{"formula": "gaseous WF⁻", "case": "anion of: tungsten monofluoride", "xc": "ωB97M-V//ωB97X-D3(BJ)", "multiplicity of the electronic ground state": 5}
{"formula": "gaseous CoH(CO)2", "case": "name: dicarbonylhydridocobalt", "xc": "ωB97M-V//ωB97X-D3(BJ)", "multiplicity of the electronic ground state": 3}
{"formula": "gaseous RhOF", "case": "name: fluorooxorhodium", "xc": "ωB97M-V//ωB97X-D3(BJ)", "multiplicity of the electronic ground state": 3}
{"formula": "gaseous MoF(OH)4", "xc": "ωB97M-V//PBE0-D3(BJ)", "ground-state spin multiplicity (2S+1)": 2}
{"formula": "gaseous NI⁺", "case": "cation of: nitrogen monoiodide", "xc": "ωB97M-V//ωB97X-D3(BJ)", "remark": "spin-contaminated", "multiplicity of the electronic ground state": 2}
{"formula": "gaseous Mo(C2H4)(CO)", "case": "name: carbonyl(ethylene)molybdenum", "xc": "ωB97M-V//ωB97X-D3(BJ)", "remark": "a ground state's spin is unsure", "multiplicity of the electronic ground state": 5}
{"formula": "gaseous Ga(NMe2)2⁺", "case": "cation of: bis(dimethylamido)gallium", "xc": "ωB97M-V//ωB97X-D3(BJ)", "multiplicity of the electronic ground state": 1}
{"formula": "gaseous TiCl2(OH)⁻", "case": "anion of: dichloro(hydroxo)titanium", "xc": "ωB97M-V//ωB97X-D3(BJ)", "remark": "a structure keeps a stray imaginary mode", "multiplicity of the electronic ground state": 3}
{"formula": "gaseous ScF2⁻", "case": "anion of: scandium difluoride", "xc": "ωB97M-V//ωB97X-D3(BJ)", "multiplicity of the electronic ground state": 1}
{"formula": "gaseous ReHCl4", "xc": "ωB97M-V//ωB97X-D3(BJ)", "ground-state spin multiplicity (2S+1)": 3}
{"formula": "gaseous Ti(OtBu)⁻", "case": "anion of: (tert-butoxo)titanium", "xc": "ωB97M-V//ωB97X-D3(BJ)", "multiplicity of the electronic ground state": 3}
{"formula": "gaseous WOBr2⁻", "case": "anion of: dibromooxotungsten", "xc": "ωB97M-V//ωB97X-D3(BJ)", "multiplicity of the electronic ground state": 2}
{"formula": "gaseous Pd(iPrCp)2", "xc": "ωB97M-V//PBE0-D3(BJ)", "remark": "a ground state's spin is unsure", "ground-state spin multiplicity (2S+1)": 3}
{"formula": "gaseous WCl2Br3⁺", "case": "cation of: tribromodichlorotungsten", "xc": "ωB97M-V//ωB97X-D3(BJ)", "multiplicity of the electronic ground state": 1}
{"formula": "gaseous CoCp(C2H4)⁺", "case": "cation of: (cyclopentadienyl)(ethylene)cobalt", "xc": "ωB97M-V//ωB97X-D3(BJ)", "multiplicity of the electronic ground state": 4}
{"formula": "gaseous Ir(acac)(CO)⁻", "case": "anion of: (acetylacetonato)(carbonyl)iridium", "xc": "ωB97M-V//ωB97X-D3(BJ)", "multiplicity of the electronic ground state": 2}
{"formula": "gaseous AlHPh⁻", "case": "anion of: hydrido(phenyl)aluminium", "xc": "ωB97M-V//ωB97X-D3(BJ)", "multiplicity of the electronic ground state": 1}
{"formula": "gaseous Sn(vinyl)2", "case": "name: divinyltin", "xc": "ωB97M-V//ωB97X-D3(BJ)", "multiplicity of the electronic ground state": 1}
{"formula": "gaseous MnOBr2", "case": "name: dibromooxomanganese", "xc": "ωB97M-V//ωB97X-D3(BJ)", "multiplicity of the electronic ground state": 4}
{"formula": "gaseous P(SH)", "case": "name: (sulfanyl)phosphorus", "xc": "ωB97M-V//ωB97X-D3(BJ)", "remark": "a ground state's spin is unsure", "multiplicity of the electronic ground state": 3}
{"formula": "gaseous Cu(NH2)(acac)⁺", "case": "cation of: (acetylacetonato)(amido)copper", "xc": "ωB97M-V//ωB97X-D3(BJ)", "remark": "a ground state's spin is unsure; spin-contaminated", "multiplicity of the electronic ground state": 1}
{"formula": "gaseous Bi(SH)⁺", "case": "cation of: (sulfanyl)bismuth", "xc": "ωB97M-V//ωB97X-D3(BJ)", "multiplicity of the electronic ground state": 2}
{"formula": "gaseous TiMeCl", "case": "name: chloro(methyl)titanium", "xc": "ωB97M-V//ωB97X-D3(BJ)", "multiplicity of the electronic ground state": 3}
{"formula": "gaseous Mo(PH3)⁻", "case": "anion of: (phosphine)molybdenum", "xc": "ωB97M-V//ωB97X-D3(BJ)", "remark": "the ion is at best metastable", "multiplicity of the electronic ground state": 6}